Calculations on the reaction N2* → 2 N* on η2-CuAl(001) with non-spin-polarized r²SCAN+rVV10//rev-vdW-DF2 in VASP (remark: the same calculation in rev-vdW-DF2 missed its lab check; these minima needn't be the lowest) yield a forward reaction barrier relative to the local minimum directly before the TS of 1.071 eV and a reverse barrier from the local minimum just after the transition state of 2.257 eV.

Calculations on the reaction CH3C(C)CH* → CH3CC* + CH* on θ-CuAl2(101) with non-spin-polarized r²SCAN+rVV10//rev-vdW-DF2 in VASP (remark: the same calculation in rev-vdW-DF2 missed its lab check; these minima needn't be the lowest) yield a forward reaction barrier relative to the local minimum directly before the TS of 1.136 eV and a reverse barrier from the local minimum just after the transition state of 0.321 eV.

With non-spin-polarized r²SCAN+rVV10//rev-vdW-DF2 in VASP, we obtain for the dissociation of adsorbed CCCHCO into adsorbed CCHCC and O on Ir(100) (remark: the same calculation in rev-vdW-DF2 missed its lab check; these minima needn't be the lowest) a forward reaction barrier relative to the local minimum directly before the TS of 0.798 eV and a reverse barrier from the local minimum just after the transition state of 0.717 eV.